Simulation summary

With r²SCAN+D3(BJ), we obtain for triclinic C<sub>18</sub>H<sub>14</sub>O<sub>2</sub>Se<sub>2</sub> (P-1, No. 2) (+0.75% biaxial strain in the (010) plane) a longest center-to-vertex distance in the C coordination polyhedron of 1.418 Å and a (010) out-of-plane strain of -0.148 %.
With r2SCAN meta-GGA, we obtain for orthorhombic aluminum tetraoxycarbide (Cmc2<sub>1</sub>, No. 36) a longest center-to-vertex distance in the C coordination polyhedron of 1.954 Å.
With r²SCAN+D3(BJ), we obtain for monoclinic C<sub>8</sub>H<sub>6</sub>N<sub>2</sub>S<sub>6</sub> (P2<sub>1</sub>/c, No. 14) a longest center-to-vertex distance in the C coordination polyhedron of 1.449 Å.
Calculations on C6H6INO (P21) (at 1 GPa) with HSE06+D3 yield a longest center-to-vertex distance in the C coordination polyhedron of 1.500 Å and a (V − V<sub>0</sub>)/V<sub>0</sub> of -7.498 %.